At the r²SCAN level, a Zn atom (neighbours O at 1.98, 2.03, 2.05 and 2.09 Å; H at 1.78 Å; nearest metal Zn at 2.85 Å; 1.78 Å from the defect) at interstitial H (charge 0; as H on metal; nearest metals Zn at 1.8 Å, In at 2.2 Å, In at 3.0 Å, Zn at 3.1 Å and Zn at 3.3 Å) in low-density amorphous InGaZnO4 (5.53 g/cm³) (remark: a learned potential made the glass; the structure isn't a minimum in HSE06; the isotropic part lacks core polarization; this form is never the stable one in HSE06) shows an isotropic ⁶⁷Zn hyperfine coupling of -42.1 MHz, a principal ⁶⁷Zn hyperfine value (smallest in size) of -32.9 MHz, a principal ⁶⁷Zn hyperfine value (middle in size) of -39.5 MHz and a principal ⁶⁷Zn hyperfine value (largest in size) of -54.0 MHz.
At the rev-vdW-DF2//r2SCAN+rVV10 level, the etch step (*O)SiF3 + CF2(g) → SiF3-CF2-*O (CF2 inserting into the Si-O back bond; once the site has reacted with 1 HF) on α-quartz SiO2(0001) with 9.7 OH per nm², all in geminal Si(OH)2 pairs (1.44 nm² cell) (remark: r2SCAN+rVV10 missed its lab check on barriers; a higher saddle may lie on the way) shows an activation barrier (from the adsorbed state) of 1.44 eV, a transition-state energy (relative to the separated reactants) of 1.09 eV and a reverse barrier of 1.68 eV.